{"formula": "CdZnCr₄S₈", "sg": "F-43m, #216", "xc": "r2SCAN meta-GGA", "volume [Å³/atom]": 18.7}
{"formula": "LiHgZr₂Te₄", "sg": "P-3m1, #164", "xc": "r2SCAN meta-GGA", "magnetic moment per atom [Bohr magnetons per atom]": 0.00}
{"formula": "Li3MgPd4Bi2", "sg": "R3m", "xc": "r2SCAN meta-GGA", "magnetic moment per atom [Bohr magnetons per atom]": 0.00}
{"formula": "Ho₃Ni₃Ga", "sg": "Cmcm, #63", "xc": "r2SCAN meta-GGA", "crystal density [g/cm³]": 9.57, "ΔE vs. competing phases [meV atom⁻¹]": 11, "density of states at the Fermi energy [per eV per atom]": 0.70}
{"formula": "Rb₂PdCl₄", "sg": "I4/mmm, #139", "xc": "r²SCAN+rVV10", "magnetic moment per atom [Bohr magnetons per atom]": 0.03}
{"formula": "GdNiZn", "sg": "Pnma, #62", "xc": "DFT (PBE)", "magnetic moment per atom [Bohr magnetons per atom]": 0.00}
{"formula": "Ni6Fe3Si3O16", "sg": "R3m", "xc": "r2SCAN meta-GGA", "crystal density [g/cm³]": 5.31, "ΔE vs. competing phases [meV atom⁻¹]": 34, "cohesive energy [eV per atom]": 5.48, "density of states at the Fermi energy [per eV per atom]": 0.31}
{"formula": "NaYB₈", "sg": "Cmmm, #65", "xc": "r2SCAN meta-GGA", "magnetic moment per atom [Bohr magnetons per atom]": 0.00}
{"formula": "HfMo", "sg": "Pm-3m, #221", "xc": "DFT (PBE)", "enthalpy of formation [eV per atom]": 0.04}
{"formula": "LiNiCrF₆", "sg": "P4₂nm, #102", "xc": "r²SCAN+U", "volume [Å³/atom]": 10.7}
{"formula": "Ac4Pd5Bi", "sg": "Immm", "xc": "r2SCAN meta-GGA", "magnetic moment per atom [Bohr magnetons per atom]": 0.00}
{"formula": "LiAuCl₂", "sg": "R-3m, #166", "case": "gap: HSE06, wavelength: 589, thickness: 500", "xc": "an independent-particle absorption spectrum with spin-orbit coupling (PBE, with HSE06's shift)", "theoretical energy of the absorption threshold above the fundamental gap, including spin–orbit interaction [eV]": 0.88, "variation of the optical absorption onset with polarisation (SOC included) [eV]": 0.11, "absorption coefficient at 589 nm with SOC [per μm]": 0.00, "solar cell efficiency limit η_max at 500 nm absorber thickness including spin-orbit interaction [%]": 0.0, "real part of the complex refractive index at 589 nm including spin-orbit effects": 2.10, "SOC-included refractive-index anisotropy Δn at 589 nm": 0.168}
{"formula": "Ba₃Ge₂O₄Te₃", "sg": "R3m, #160", "xc": "HSEsol", "magnetic moment per atom [Bohr magnetons per atom]": 0.00}
{"formula": "ScRh₃", "sg": "Pm-3m, #221", "xc": "r2SCAN meta-GGA", "magnetic moment per atom [Bohr magnetons per atom]": 0.00}
{"formula": "NaLaTc2O6", "sg": "R32", "xc": "HSE06 hybrid DFT", "theoretical E_g^dir [eV]": 2.70}
{"formula": "Cs₄CuNiS₄", "sg": "I222, #23", "xc": "r2SCAN meta-GGA", "crystal density [g/cm³]": 4.14, "ΔE vs. competing phases [meV atom⁻¹]": 48, "cohesive energy [eV per atom]": 3.28}